DFT results

beta-Si3N4 (P63/m), Al on Si's site next to Hf on Si's site / DFT-HSE06 / (−1/0) defect level above the top of the valence band 0.70 eV / (−1/0) defect level below the bottom of the conduction band 5.07 eV
Ag2CdSnSe3S (Cm), V on Sn's site, in the growth that favours it most / r2SCAN+rVV10 with HSE06 band edges / energy of formation for net charge +1 with the electron chemical potential at the VBM 1.10 eV / energy of formation for net charge 0 with the electron chemical potential at the VBM 1.38 eV / energy of formation for net charge -1 with the electron chemical potential at the VBM 2.30 eV
Na2CN2 (No. 12), (20-1) surface plane, N-terminated, with Na beneath / DFT-r2SCAN / surface relaxation Δz of the outer N atoms (relative to the slab center, outward positive) -0.05 Å
m-ZrO2, Ge–Ga complex (Ge_Zr–Ga_Zr) / DFT-HSE06 (remark: the host may rearrange around Ga_Zr–Ge_Zr(+2); the host may rearrange around Ga_Zr(+2)) / pairing energy for Fermi level at the host's own trapped hole's level (positive = bound) 0.36 eV
TbRh2B2C (No. 139) / DFT-r2SCAN / cell volume per atom 12.3 Å^3/atom
NiIrF6 (P-31c), (0001) surface, ending in half a plane of Ni over 3 F / DFT-r2SCAN / magnetic moment within the atomic spheres of the uppermost Ni atoms 1.69 μB / magnetic moment within the atomic spheres of the uppermost Ir atoms 0.48 μB
cubic BaSnO3, Sn-site Mn / DFT-HSE06 / (+1/+2) defect level above the top of the valence band 0.21 eV / (+1/+2) defect level below the bottom of the conduction band 2.30 eV / (0/+1) defect level above the top of the valence band 0.44 eV / (0/+1) defect level below the bottom of the conduction band 2.07 eV / (−1/0) defect level above the top of the valence band 1.96 eV / (−1/0) defect level below the bottom of the conduction band 0.55 eV
Fr2ZrW3O12 (No. 5), interstitial H atom, in the growth that favours it most / r2SCAN with HSE06 band edges (remark: further charges may be stable) / defect formation energy with E_F halfway between the VBM and CBM -0.08 eV
ScGdO3 (No. 206), substitutionally disordered alloy / DFT-r2SCAN / average sphere-integrated spin moment magnitude per Gd atom 6.83 μB
Si0.933Tc0.067C (F-43m), random alloy / DFT-r2SCAN / average Si–C nearest-neighbor distance 1.89 Å / average Tc–C nearest-neighbor distance 2.02 Å
Mg2SnSiP4 (I-4), Si and Sn on each other's sites, charge: 0 / DFT-r2SCAN / formation energy of a close antisite pair 0.21 eV
zincblende SiGe, H–vacancy complex (H_i–Vac_Ge), an ordered alloy / DFT-HSE06 (remark: v_Ge–H_i(+1) can rearrange into a lower defect; v_Ge–H_i(0) can rearrange into a lower defect; at or just beyond a band edge in HSE06) / (0/+1) defect level above the top of the valence band -0.02 eV / (0/+1) defect level below the bottom of the conduction band 1.11 eV